Computed values

DFT (r2SCAN) gives CuPd2Ca2 (space group C2/c) an atomic volume of 20.5 A^3/atom.
DFT (r2SCAN) gives Hg3Li (space group P63/mmc) an atomic volume of 21.5 A^3/atom.
r²SCAN+rVV10 gives TlHCl4 (space group C2/c) an atomic volume of 28.0 A^3/atom.
DFT (r2SCAN) gives Ni8MgLa3 (space group R3m) an atomic volume of 15.5 A^3/atom.